HfO$_2$/Si(001) stack, O atom (bonded to 2 Hf at 1.94 to 1.97 Å with an angle of 136°; 2.4 Å from the defect's centre; 7.0 Å into the amorphous HfO2 from the interface) at an O vacancy (charge 0; 5.3 Å into the amorphous HfO2 from the interface) in a stack by HSE06 ΔSCF (remark: atoms' shifts narrowly missed their lab check; one small model of the interface) -> ΔBE (O 1s, same atom, with defect minus without) -0.23 eV
c-In$_2$O$_3$, Mo-on-In substitution next to a Si-on-In substitution (Mo$_{In}$–Si$_{In}$), charge +2, spin 1, on the In site with 6 O at a mean 2.19 Å and the In site with 6 O at a mean 2.19 Å, about C1 symmetry, nucleus: Si with 4 O at 1.68 to 1.70 Å, part of the defect, 3.38 Å from the atom with the most spin by HSE (remark: the isotropic part lacks core polarization) -> ²⁹Si Fermi contact term -2.33 MHz, anisotropic ²⁹Si hyperfine constant b (A∥ = a + 2b) -0.43 MHz
pristine Co(0001), ordered monolayer of the carboxylic acid C8H8O2 (R-COOH → RCOO* + ½ H2, R = benzyl), 3.81 molecules per nm², 2 per cell by BEEF-vdW on rev-vdW-DF2 geometries (remark: this kind of calculation missed its lab check; such changes were mostly too negative) -> work function shift ΔΦ on coating -1.02 eV
monoclinic ZrO$_2$, Ti-on-Zr substitution next to a vacant O site (Ti$_{Zr}$–Va$_{O}$), charge -1, spin 1/2, on the O site with 3 Zr at a mean 2.09 Å, about C1 symmetry, nucleus: O with 3 Zr at 2.12 to 2.26 Å and 1 Ti at 2.18 Å, 2.18 Å from the atom with the most spin by HSE (remark: the sign means little, as η is near 1) -> electric quadrupole interaction constant eQV_zz/h of O-17 0.77 MHz, quadrupole asymmetry parameter 0.97
the aqueous cleavage of the Si-O bond of Si(OH)F2-OH by HF with H3PO4, 3 further explicit waters, etchant at 1 mol/L, its parts already together, associative path by r2SCAN-D4/SMD//B3LYP-D4 (remark: this method missed its lab check) -> Gibbs free energy barrier at 25 °C (largest rise from the reactants or any preceding minimum) 25.4 kJ mol⁻¹, log10 of the Eyring rate constant per bond (s⁻¹) at 25 °C and 1 M preassociated etchant 8.3
monoclinic HfO$_2$, Nb-on-Hf substitution next to a Si-on-Hf substitution (Nb$_{Hf}$–Si$_{Hf}$), charge -1, spin 1, about C1 symmetry, nucleus: Nb with 7 O at 2.10 to 2.31 Å, part of the defect and with the most spin by HSE (remark: transition-metal guests' couplings missed their lab check; much of the isotropic part may be the PAW potential's error; the PAW potential put a test molecule's isotropic part far off; the orbital term is left out, and may be large) -> smallest-magnitude principal value of the ⁹³Nb hyperfine tensor -196 MHz, ⁹³Nb HFC principal value (middle in magnitude) -236 MHz, largest-magnitude principal value of the ⁹³Nb hyperfine tensor -283 MHz, core contribution to the ⁹³Nb Fermi contact term -42.7 MHz
amorphous oxide of Ga and Zn in the atomic ratio 5:1, O atom (bonded to 3 Ga; 3.15 Å from the defect) at interstitial H (charge +1; as a hydroxyl; nearest metals Ga at 2.3 Å, Ga at 2.4 Å, Ga at 2.7 Å, Ga at 2.9 Å and Ga at 3.0 Å) by r²SCAN (remark: not checked against measurements; a learned potential made the glass; without the cell's charged background, about 0.2 eV higher per unit of positive charge; with the core hole its sign may differ) -> O 1s BE shift (initial state only) vs. mean O BE of the defect-free film 0.22 eV, initial-state O 1s core-level shift (CLS) from the same atom's binding energy in the pristine structure -0.25 eV
6-atom Pd cluster on the β-Si$_3$N$_4$(10$\bar{1}$0) surface terminated by 4.5 NH$_2$ and 4.5 NH per nm², lowest form found, unreacted with the surface by HSE06+D3(BJ)//r2SCAN+rVV10 (remark: the same calculation in r2SCAN+rVV10 missed its lab check; an atom lies within the surface) -> average energy per atom needed to remove all atoms of the cluster from the surface to vacuum as free atoms 2.29 eV, E$_{frag}$ (4 + 2 atoms, fragments adsorbed) 1.61 eV
an As vacancy near the interface of HfO2 on GaAs(110), 3.1 Å into the GaAs from interface 1, the upper (110) face of GaAs against HfO2, at a site bonded to 4 Ga by TASK (remark: one site in one model; the defect moves or rebonds away from this site; the same calculation in HSE06 missed its lab check) -> (+1/-1) charge transition level above the VBM of GaAs 0.52 eV
amorphous phase of In-Ga-Zn-O with 3:2:1 cation stoichiometry, Zn atom (neighbours O at 1.93, 1.97, 1.99 and 2.06 Å; nearest metal Ga at 3.10 Å), defect-free, quenched sample 8 by LAK ΔSCF on r2SCAN geometries (remark: not checked against measurements; a learned potential made the glass) -> Zn 2p XPS binding energy shift vs. the mean over Zn atoms in the defect-free film 0.07 eV
SiO2 in P41212, α-cristobalite structure, in tension along [001], other stresses relaxed by GGA-PBEsol -> true stress σ at a tensile strain of 1% 0.40 GPa, true stress σ at a tensile strain of 2.5% 1.02 GPa
aqueous conversion of [Ge(H$_2$SiO$_4$)(OH)$_4$]²⁻ to [Ge(H$_3$SiO$_4$)$_2$(OH)$_4$]²⁻ by uptake of one neutral H$_4$SiO$_4$ molecule, ligand, in any protonation state: silicate by ωB97M-V/SMD//B3LYP-D4 with 12 explicit outer waters (remark: not checked against measurements, and ωB97M-V/SMD's mean absolute error on binding constants is 2.5 log units) -> log_10 K (25 °C) 2.5, standard Gibbs energy of reaction (Δ$_r$G°) at 25 °C -14.0 kJ mol⁻¹
C dangling bond (backed by three C, a C on a Si site of the top layer) with added SH near the interface of SiO2 on the polar faces of 4H-SiC (model 4), 1.1 Å into the 4H-SiC from interface 1, the Si face, (0001), of 4H-SiC against SiO2 by HISS (remark: one site in one model; the site was built around H, so may be tight; a lower structure may be missing; the passivant also bonds to other atoms; its rebonding leaves an atom further out short of a bond; its depth differs with its charge; not checked against measurements) -> binding energy (positive if bound) relative to a free SH radical (Fermi level at the VBM of 4H-SiC) 0.46 eV
formation of RhH(CH$_2$CHCH$_2$)(CH$_3$O)(CO) from Rh(CH$_2$CHCH$_2$)(CO) and CH$_3$OH by gas-phase oxidative addition by transition-state theory with Eckart tunneling on ωB97M-V//ωB97X-D3(BJ) (remark: this method missed its lab check on rates; may be far slower at low pressure) -> log10 of the fraction of collisions leading to reaction at 100 °C (high-pressure limit) -12.1, log10 of the fraction of collisions leading to reaction at 200 °C (high-pressure limit) -10.7, log10 of the fraction of collisions leading to reaction at 300 °C (high-pressure limit) -9.8, log10 of the fraction of collisions leading to reaction at 400 °C (high-pressure limit) -9.1
zinc-blende InP, Be-on-In substitution next to a vacant P site (Be$_{In}$–Va$_{P}$), charge +2, atom: Be with 3 P at 2.14 Å, part of the defect by r2SCAN ΔSCF (remark: such values missed their lab check, which had only other elements; one k-point can split like atoms by about 0.3 eV) -> Be 1s core-level shift with respect to Be_In in the -1 charge state 0.99 eV
AlN(10$\bar{1}$0) with 1 ML NH$_2$ atop surface Al and 1 ML H atop surface N (one per site), band of the N-H stretch of NH bonded to Al and Hf (one mode per cell) at the reacting site after the step N-H* + N-Hf(NH2)3* → (N)2Hf(NH2)2* + NH3 (earlier: HfCl4 binds at N-H and loses Cl as HCl, then NH3 replaces the grafted group's Cl with NH2, releasing HCl (three times)), 0.9 nm² cell by r2SCAN+rVV10 (remark: the product may have lower forms) -> harmonic vibrational wavenumber ν̃ 3537 cm^-1, 0→1 transition wavenumber (Morse oscillator estimate) 3375 cm^-1, vibrational wavenumber in the harmonic approximation with hydrogen exchanged for deuterium 2589 cm^-1
amorphous phase of In-Ga-Zn-O with 4:1:1 cation stoichiometry, In atom (bonded to 6 O at 2.11 to 2.32 Å), defect-free, quenched sample 7 by r²SCAN (remark: such values missed their lab check, which had only other elements; a learned potential made the glass) -> ¹¹⁵In quadrupolar coupling constant C_Q 138 MHz, η (EFG) 0.46
amorphous In-Ga-Zn oxide (In:Ga:Zn = 3:1:1), O atom (bonded to 3 In; 2.98 Å from the defect) at an O vacancy holding two H (charge +2; as one H on metal and a hydroxyl; the missing O was bonded to 4 In; nearest metals In at 2.1 Å, In at 2.5 Å, In at 2.6 Å, In at 3.1 Å and In at 3.7 Å) by r²SCAN (remark: not checked against measurements; a learned potential made the glass; without the cell's charged background, about 0.2 eV higher per unit of positive charge; with the core hole its sign may differ) -> O 1s BE shift (initial state only) vs. mean O BE of the defect-free film 0.00 eV, initial-state O 1s core-level shift (CLS) from the same atom's binding energy in the pristine structure 0.06 eV
substitutional C on the O site plus added H near the a-SiO$_2$/a-InGaZnO$_4$ heterointerface (interface model 2), 6.6 Å into the amorphous InGaZnO4 from interface 1 by HSE (remark: one site in one model; this method missed its lab check) -> C$\bar{1}$3 Fermi-contact coupling constant of the atom with the highest spin density, charge state +2 57.5 MHz
reaction Al(CH3CH(CH2)CH3)2(acac)* → Al(CH3CH(CH2)CH3)(acac)* + CH3CH(CH2)CH3* on Al-terminated NiAl(100), acac: acetylacetonate by harmonic transition-state theory on optB88-vdW//rev-vdW-DF2 (remark: the same calculation in rev-vdW-DF2 missed its lab check on barriers) -> lg(k$_{fwd}$/s⁻¹) at 200 °C 7.6, lg(k$_{fwd}$/s⁻¹) at 300 °C 8.4, lg(k$_{fwd}$/s⁻¹) at 400 °C 9.1, log10 of the reverse reaction rate per site in s⁻¹ at unit coverages and 300 °C 1.2, log₁₀ of the surface reaction probability per collision from the gas phase at 300 °C 0.0
amorphous phase of In-Ga-Zn-O with 4:2:3 cation stoichiometry, O atom (bonded to 3 In and 1 Zn; 3.01 Å from the defect) at an O vacancy with one H 3.4 Å away (charge -1; as H on metal; the missing O was bonded to 1 In, 1 Ga and 2 Zn; the metals nearest to the vacant site are In at 1.4 Å, In at 2.1 Å, In at 2.1 Å, Zn at 3.0 Å and Ga at 3.4 Å) by r²SCAN (remark: not checked against measurements; a learned potential made the glass; metals trap two of the electrons, and in HSE06 such forms are almost never as stable as charge +1; without the cell's charged background, about 0.2 eV higher per unit of positive charge; with the core hole its sign may differ) -> O 1s BE shift (initial state only) vs. mean O BE of the defect-free film -0.61 eV, initial-state O 1s core-level shift (CLS) from the same atom's binding energy in the pristine structure -0.46 eV
C-type Y$_2$O$_3$, Si-on-Y substitution next to a vacant O site (Si$_{Y}$–Va$_{O}$), charge +2, spin 1/2, on the Y site with 6 O at a mean 2.28 Å, about C1 symmetry, nucleus: Y with 5 O at 2.20 to 2.51 Å, 4.01 Å from the atom with the most spin by r2SCAN on HSE06 geometries (remark: hardly checked against measurements for such a metal; the orbital term is left out, and may be large; the isotropic part lacks core polarization) -> A$_{iso}$(⁸⁹Y) -67.6 MHz, ⁸⁹Y uniaxial hyperfine constant (A∥ − a$_{iso}$)/2 -6.16 MHz
1T-SnS$_2$ (monolayer, free-standing), defect: Si adatom by r2SCAN+rVV10 (remark: depends on the cell's size; the same atoms are lower as another defect; not checked against measurements) -> binding energy of the free neutral atom to the sheet (positive if bound) 2.93 eV
amorphous InGaZnO$_4$ surface at a coverage of 6.9 OH per nm², N atom (in C6H17HfN2O; bonded to 2 C and Hf) of the adsorbed product of the step O-Hf(NEtMe)3* + H2O → O-Hf(NEtMe)2(OH)* + HNEtMe (earlier: Hf(NEtMe)4 binds at O-H and loses NEtMe as HNEtMe), coverage 0.86 per nm² by HSE06 ΔSCF on r2SCAN+rVV10 geometries (remark: its lab check passed, but had no case like this; one small patch, and a learned potential made the glass; the surface is metastable, as it has a lower form; the product may have lower forms) -> E$_B$(N 1s) (adsorbate-free surface E$_{vac}$ = 0, calibrated to one experimental line) 401.80 eV